First-principles data

crystal  symmetry  case  method  remark  magnetic moment [μ_B/atom]
Sr2Ag2NiO2Se2  I4/mmm  (100) surface, 5.9 Å film  r2SCAN  -  0.21
Zr2VSi2  #127  (100) slab, 9.9 Å slab  r2SCAN  -  0.52
SrMnF6  R-3m  -  PBEsol  -  0.38
CoPt4Ni4  #139  (100) slab, 15.8 Å slab  HISS  -  0.87
MnCo3Ni6  #11  -  HSE06  doubtful: the run may have ended in a false, metastable or unconverged electronic or spin state  1.44
potassium hexafluoroosmate(V) (KOsF6)  #148  (11-20) slab, 11.3 Å slab  optB86b-vdW  -  0.38
Fe4CoAl2  R-3m  (0001) surface, 11.5 Å film  LDA  -  1.10
Co2Pt  I41/amd  (001) surface, 16.4 Å film  PBEsol  -  1.32
FePtNi  #5  (001) slab, 10.6 Å slab  PBEsol  -  1.28
Ni5Cu4  I4/mmm  (001) surface, 3.5 Å film  HSE06  doubtful: the cells may be in different spin or electronic states, so their differences needn't come from the stated change  0.46
FeGa2Al6  #189  (10-10) slab, 12.1 Å slab  r2SCAN  -  0.14
CeSbTe  #129  (100) slab, 8.6 Å slab  PBEsol  -  0.23